Calculated properties

HfTiSi₄ (110) (space group F222), 6.3 Å film
functional: PBEsol
density of states within about 0.2 eV of the Fermi level: 0.561 states/eV per atom

WMo₂Si₆ (space group Fmmm)
functional: SG4
density of states within about 0.2 eV of the Fermi level: 0.079 states/eV per atom

hcp barium metal (space group P6₃/mmc)
functional: WC
density of states within about 0.2 eV of the Fermi level: 1.666 states/eV per atom
mean Fermi velocity: 2.386 10⁵ m/s

LaTi2Ga4 (space group I4/mmm), (100) surface, 10.3 Å film
functional: vdW-DF3-opt2
density of states within about 0.2 eV of the Fermi level: 1.105 states/eV per atom

Ir₃Se₂Te₄ (110) (space group C2/m), 15.4 Å film
functional: N12
density of states within about 0.2 eV of the Fermi level: 0.366 states/eV per atom

TiNb₁₀ (001) (space group C2/m), 18.5 Å film
functional: r2SCAN+D3(BJ)-ATM
density of states within about 0.2 eV of the Fermi level: 1.386 states/eV per atom

Pt₆Cu₅Al (010) (space group Cmmm), 17.6 Å film
functional: MVS
density of states within about 0.2 eV of the Fermi level: 0.412 states/eV per atom

ZrNiZn3 (space group P21/m)
functional: N12
density of states within about 0.2 eV of the Fermi level: 0.605 states/eV per atom

LaPdCuSn₂ (010) (space group P2₁/m), 13.4 Å film
functional: r²SCAN
density of states within about 0.2 eV of the Fermi level: 0.528 states/eV per atom

NiAu₆Cu₅ (001) (space group Immm), 11.9 Å film
functional: r²SCAN
density of states within about 0.2 eV of the Fermi level: 0.373 states/eV per atom

V (space group Pm-3n), (001) surface, 6.5 Å film
functional: r2SCAN+D3(BJ)-ATM
density of states within about 0.2 eV of the Fermi level: 1.456 states/eV per atom

ScTiIr, (001) film, about 8 Å thick (on the ordered crystal's own axes), with Y for the outermost Sc
functional: r²SCAN
density of states within about 0.2 eV of the Fermi level: 0.885 states/eV per atom
spin polarisation near the Fermi level: 6.39 %
largest spin moment on one atom: 0.452 μB